First-principles data

ωB97M-V/SMD//B3LYP-D4 gives the aqueous Si(OSiH3)2(GeH3)-GeH3 + HO2⁻ reaction (oxidation at the Si–Ge bond, cluster model of SiGe under native oxide) (multistep oxidation in 1 M etchant with 3 extra explicit solvent waters) (remark: this method missed its lab check; rough, as its top isn't a saddle; ωB97M-V's barriers for Ge and SiGe are far above those from measured etch rates) a gas-phase electronic contribution to ΔG‡ at 25 °C of -50.5 kJ mol⁻¹, a solvation contribution to the Gibbs free energy of activation (implicit solvent, 25 °C) of 23.1 kJ mol⁻¹ and a thermal enthalpy contribution to the Gibbs free energy of activation at 25 °C of -0.4 kJ mol⁻¹.
ωB97M-V/SMD//B3LYP-D4 predicts that Ge–N bond cleavage in GeF3-NH2 (a cluster model of the oxidized germanium nitride surface) by F⁻ in aqueous solution (3 additional explicit water molecules, 1 M etchant, associative mechanism) (remark: this method missed its lab check) has a gas-phase electronic contribution to ΔG‡ at 25 °C of 42.9 kJ mol⁻¹, a solvation contribution to the Gibbs free energy of activation (implicit solvent, 25 °C) of 38.7 kJ mol⁻¹, a zero-point correction to the Gibbs free energy barrier at 25 °C of -7.3 kJ mol⁻¹, a thermal enthalpy contribution to the Gibbs free energy of activation at 25 °C of 0.9 kJ mol⁻¹ and an entropic contribution (−TΔS‡) to the Gibbs free energy of activation at 25 °C of -3.0 kJ mol⁻¹.
ωB97M-V/SMD//B3LYP-D4 gives the aqueous cleavage of the Si-Si bond of Si(SiH3)2(OH)-SiH3 (a cluster model of silicon) by OH⁻ (6 further explicit waters, etchant at 1 mol/L, associative path) (remark: this method missed its lab check) a gas-phase electronic contribution to ΔG‡ at 25 °C of 59.5 kJ mol⁻¹, a solvation contribution to the Gibbs free energy of activation (implicit solvent, 25 °C) of -5.9 kJ mol⁻¹, a zero-point correction to the Gibbs free energy barrier at 25 °C of -11.7 kJ mol⁻¹, a thermal enthalpy contribution to the Gibbs free energy of activation at 25 °C of -2.4 kJ mol⁻¹ and an entropic contribution (−TΔS‡) to the Gibbs free energy of activation at 25 °C of 6.0 kJ mol⁻¹.
ωB97M-V/SMD//B3LYP-D4 predicts that NH3-assisted hydrolysis of the Si–O bond in Si(CH3)2(OH)-OSi(OH)3 (a low-k organosilicate cluster model) in aqueous solution (3 additional explicit water molecules, 1 M etchant, associative mechanism) (remark: this method missed its lab check) has a gas-phase electronic contribution to ΔG‡ at 25 °C of -2.6 kJ mol⁻¹, a solvation contribution to the Gibbs free energy of activation (implicit solvent, 25 °C) of 1.8 kJ mol⁻¹, a zero-point correction to the Gibbs free energy barrier at 25 °C of 22.4 kJ mol⁻¹, a thermal enthalpy contribution to the Gibbs free energy of activation at 25 °C of -8.0 kJ mol⁻¹ and an entropic contribution (−TΔS‡) to the Gibbs free energy of activation at 25 °C of 74.1 kJ mol⁻¹.
ωB97M-V/SMD//B3LYP-D4 gives the aqueous cleavage of the Ge-O bond of GeH(SiH3)2-OH (a cluster model of SiGe) by H2O2 (keeping its O-O bond) (3 further explicit waters, etchant at 1 mol/L, direct path with no adduct) (remark: this method missed its lab check) a gas-phase electronic contribution to ΔG‡ at 25 °C of 16.7 kJ mol⁻¹, a solvation contribution to the Gibbs free energy of activation (implicit solvent, 25 °C) of 23.4 kJ mol⁻¹, a zero-point correction to the Gibbs free energy barrier at 25 °C of -6.0 kJ mol⁻¹, a thermal enthalpy contribution to the Gibbs free energy of activation at 25 °C of -2.5 kJ mol⁻¹ and an entropic contribution (−TΔS‡) to the Gibbs free energy of activation at 25 °C of 56.2 kJ mol⁻¹.
ωB97M-V/SMD//B3LYP-D4 predicts that aqueous Al-N scission with HF as the etching species (Al(OH)F(H2O)-NHAl(OH)2(H2O) cluster for AlN) (3 added explicit waters, c(etchant) = 1 mol/L, via initial addition of the new group to the metal) (remark: this method missed its lab check; the metal has fewer neighbors than in many solids, so may react far more easily than its film; the metal may hold too few waters; ωB97M-V's barriers on metals are below measured ones; forms with a further bridge, which can be much lower, were left out) has a gas-phase electronic contribution to ΔG‡ at 25 °C of 41.3 kJ mol⁻¹, a solvation contribution to the Gibbs free energy of activation (implicit solvent, 25 °C) of 23.8 kJ mol⁻¹, a zero-point correction to the Gibbs free energy barrier at 25 °C of -8.1 kJ mol⁻¹, a thermal enthalpy contribution to the Gibbs free energy of activation at 25 °C of -1.1 kJ mol⁻¹ and an entropic contribution (−TΔS‡) to the Gibbs free energy of activation at 25 °C of 1.6 kJ mol⁻¹.
ωB97M-V/SMD//B3LYP-D4 gives the aqueous cleavage of the W-O bond of WO2(OH)-OWO2OH (a cluster model of WO3) by acid hydrolysis with H3O⁺ (2 further explicit waters, etchant at 1 mol/L, hydrolysis) (remark: this method missed its lab check; rough, as its top isn't a saddle; the metal has fewer neighbors than in many solids, so may react far more easily than its film; the metal may hold too few waters; ωB97M-V's barriers on metals are below measured ones; forms with a further bridge, which can be much lower, were left out) a gas-phase electronic contribution to ΔG‡ at 25 °C of 47.9 kJ mol⁻¹, a solvation contribution to the Gibbs free energy of activation (implicit solvent, 25 °C) of -12.8 kJ mol⁻¹, a zero-point correction to the Gibbs free energy barrier at 25 °C of -4.5 kJ mol⁻¹, a thermal enthalpy contribution to the Gibbs free energy of activation at 25 °C of 1.7 kJ mol⁻¹ and an entropic contribution (−TΔS‡) to the Gibbs free energy of activation at 25 °C of -5.3 kJ mol⁻¹.
ωB97M-V/SMD//B3LYP-D4 predicts that the aqueous oxidation of the Si-Si bond of SiF3-SiH3 (a cluster model of silicon) by ClO⁻ (3 further explicit waters, etchant at 1 mol/L, multistep oxidation) (remark: this method missed its lab check; only the oxidant's O transfer was searched, and its Cl transfer may be much faster) has a gas-phase electronic contribution to ΔG‡ at 25 °C of 124.8 kJ mol⁻¹, a solvation contribution to the Gibbs free energy of activation (implicit solvent, 25 °C) of -59.2 kJ mol⁻¹, a zero-point correction to the Gibbs free energy barrier at 25 °C of -11.4 kJ mol⁻¹, a thermal enthalpy contribution to the Gibbs free energy of activation at 25 °C of -3.1 kJ mol⁻¹ and an entropic contribution (−TΔS‡) to the Gibbs free energy of activation at 25 °C of 9.2 kJ mol⁻¹.
ωB97M-V/SMD//B3LYP-D4 predicts that the aqueous oxidation of the Ge-Ge bond of GeH2(OH)-GeH3 (a cluster model of germanium) by H2SO5 (3 further explicit waters, etchant at 1 mol/L, its parts already together, multistep oxidation) (remark: this method missed its lab check; B3LYP-D4 and ωB97M-V disagree, so the saddle may be misplaced; probably too high, as this functional overestimates saddles with a long O-O bond; ωB97M-V's barriers for Ge and SiGe are far above those from measured etch rates) has a gas-phase electronic contribution to ΔG‡ at 25 °C of 129.3 kJ mol⁻¹, a solvation contribution to the Gibbs free energy of activation (implicit solvent, 25 °C) of -57.9 kJ mol⁻¹, a zero-point correction to the Gibbs free energy barrier at 25 °C of -3.1 kJ mol⁻¹, a thermal enthalpy contribution to the Gibbs free energy of activation at 25 °C of 3.3 kJ mol⁻¹ and an entropic contribution (−TΔS‡) to the Gibbs free energy of activation at 25 °C of 44.7 kJ mol⁻¹.
ωB97M-V/SMD//B3LYP-D4 predicts that Si-H bond oxidation by H2O2 with NH3 in aqueous solution, SiH2(GeH3)-H cluster model of SiGe (3 extra explicit H2O, preassociated etchant at 1 mol/L, multistep oxidation) (remark: this method missed its lab check) has a gas-phase electronic contribution to ΔG‡ at 25 °C of 65.1 kJ mol⁻¹, a solvation contribution to the Gibbs free energy of activation (implicit solvent, 25 °C) of -6.9 kJ mol⁻¹, a zero-point correction to the Gibbs free energy barrier at 25 °C of 4.3 kJ mol⁻¹, a thermal enthalpy contribution to the Gibbs free energy of activation at 25 °C of -0.4 kJ mol⁻¹ and an entropic contribution (−TΔS‡) to the Gibbs free energy of activation at 25 °C of 51.3 kJ mol⁻¹.
ωB97M-V/SMD//B3LYP-D4 gives Si–N bond scission by aqueous HF/HCl in the SiN_x model cluster Si(NH2)F2-N(SiH3)2 (3 extra explicit H2O, [preassociated etchant] = 1 M, associative mechanism) (remark: this method missed its lab check; a structure keeps a stray imaginary mode; probably overstates the barrier, as another protonated group would leave first; ωB97M-V's Si-N barriers are far below those from measured etch rates) a gas-phase electronic contribution to ΔG‡ at 25 °C of 78.7 kJ mol⁻¹, a solvation contribution to the Gibbs free energy of activation (implicit solvent, 25 °C) of -33.2 kJ mol⁻¹, a zero-point correction to the Gibbs free energy barrier at 25 °C of -7.2 kJ mol⁻¹, a thermal enthalpy contribution to the Gibbs free energy of activation at 25 °C of 0.5 kJ mol⁻¹ and an entropic contribution (−TΔS‡) to the Gibbs free energy of activation at 25 °C of -4.3 kJ mol⁻¹.
ωB97M-V/SMD//B3LYP-D4 gives Ti-O bond scission in Ti(OSiH3)2(OH)-OSiH3 (Ti silicate cluster model) by aqueous HF in the presence of H3O⁺ (3 extra explicit H2O, [preassociated etchant] = 1 M, via initial coordination of the entering group to the metal) (remark: this method missed its lab check; the metal has fewer neighbors than in many solids, so may react far more easily than its film; the metal may hold too few waters; ωB97M-V's barriers on metals are below measured ones; forms with a further bridge, which can be much lower, were left out) a gas-phase electronic contribution to ΔG‡ at 25 °C of 27.5 kJ mol⁻¹, a solvation contribution to the Gibbs free energy of activation (implicit solvent, 25 °C) of 15.2 kJ mol⁻¹, a zero-point correction to the Gibbs free energy barrier at 25 °C of -4.1 kJ mol⁻¹, a thermal enthalpy contribution to the Gibbs free energy of activation at 25 °C of -0.7 kJ mol⁻¹ and an entropic contribution (−TΔS‡) to the Gibbs free energy of activation at 25 °C of -0.5 kJ mol⁻¹.